Calculated properties

Formula; Symmetry; System; Method; Remark; Result
orthorhombic SnSi₁₁; C222; -0.75% biaxial strain parallel to (001); DFT-r2SCAN; doubtful; energy relative to the unstrained cell 1.331 meV/atom
Sr2MnCoO6; P4/mmm; -2.4% biaxial strain in the (100) plane, other dimensions held; MACE-MPA-0 (machine-learned potential); -; "energy relative to the unstrained cell 11.37 meV/atom; mean in-plane stress, positive in tension -6.918 GPa"
monoclinic HfZrTi₂Ge₄Si₄; C2; +2.4% [100] uniaxial strain, lateral dimensions fixed; CHGNet 0.3.0 (machine-learned potential); -; "energy relative to the unstrained cell 4.246 meV/atom; uniaxial stress, positive in tension 3.232 GPa"
monoclinic MgHfSi₂O₇; C2; uniaxial [010] strain of -3%; MACE-MPA-0 (machine-learned potential); -; "energy relative to the unstrained cell 5.311 meV/atom; uniaxial stress, positive in tension -4.766 GPa"
rock-salt sodium bromide; -; +4.5% biaxial strain parallel to (001); PET-OMat-S (machine-learned potential); -; "energy relative to the unstrained cell 11.91 meV/atom; mean in-plane stress, positive in tension 1.366 GPa"
orthorhombic Zn₇S₆Se; Imm2; -1.5% biaxial strain parallel to (001); Stillinger-Weber (force field); -; "energy relative to the unstrained cell 3.248 meV/atom; mean in-plane stress, positive in tension -1.776 GPa"
perovskite cesium cadmium fluoride; -; -0.8% biaxial strain parallel to (001); DFT (LDA); -; "energy relative to the unstrained cell 1.069 meV/atom; mean in-plane stress, positive in tension -1.275 GPa"
tetragonal Ba₂TiSnO₆; P4/mmm; -1% biaxial strain parallel to (001); DFT-PBE; -; "energy relative to the unstrained cell 2.804 meV/atom; mean in-plane stress, positive in tension -3.076 GPa"
orthorhombic Pb₂HfTiO₆; Pmm2; +2.4% biaxial strain in (001), no Poisson relaxation; PET-MAD-S 1.6+D3(BJ) (machine-learned potential); -; "energy relative to the unstrained cell 15.88 meV/atom; mean in-plane stress, positive in tension 7.439 GPa"
monoclinic GeSn₂N₄; P2₁/m; +3% biaxial strain in (001), no Poisson relaxation; PET-OMat-S (machine-learned potential); -; "energy relative to the unstrained cell 24.00 meV/atom; mean in-plane stress, positive in tension 7.730 GPa"
cubic ZrSiO₄ (zirconium orthosilicate); F-43m; -1.5% biaxial strain parallel to (110); rigid-ion Morse (force field); -; "energy relative to the unstrained cell 3.636 meV/atom; mean in-plane stress, positive in tension -1.553 GPa"
monoclinic NaBiTi₂O₆ (bismuth sodium titanate); C2/m; -1% biaxial strain parallel to (100); DFT-PBE; -; "energy relative to the unstrained cell 1.601 meV/atom; mean in-plane stress, positive in tension -1.448 GPa"
orthorhombic Cd₂ZnSTe₂; Imm2; +1% biaxial strain parallel to (001); PET-OMat-S+D3(BJ) (machine-learned potential); -; "energy relative to the unstrained cell 0.896 meV/atom; mean in-plane stress, positive in tension 0.471 GPa"
calcite-type sodium nitrate; -; +2.25% shear deformation between [0001] and [11-20]; PET-OMAD-S+D3(BJ) (machine-learned potential); -; "energy relative to the unstrained cell 0.332 meV/atom; shear stress 0.398 GPa"
tetragonal Nb₂MoRu₉; P4/mmm; -1.5% biaxial strain parallel to (110); PET-OMat-S (machine-learned potential); -; "energy relative to the unstrained cell 10.68 meV/atom; mean in-plane stress, positive in tension -8.012 GPa"
monoclinic Ga₃AlN₄; Pm; +2.4% [010] uniaxial strain, lateral dimensions fixed; GFN1-xTB (tight binding); -; "energy relative to the unstrained cell 3.894 meV/atom; uniaxial stress, positive in tension 3.948 GPa"